Compound, Symmetry, Method, Result
IrNbPtW, "Pmmm, no. 47", DFT (r2SCAN), C44 199 GPa; C55 197 GPa; C66 254 GPa
Cl₆LiRuTl, "P312, no. 149", r²SCAN+rVV10, n-type DOS effective mass 24 mₑ; N_c at 300 K 2.9e+21 per cm³; energy difference from the first conduction band to the next with the same spin 0.00 eV; effective mass (holes) 16 mₑ; valence band DOS mass 11 mₑ; effective density of states in the valence band at 300 K 8.7e+20 per cm³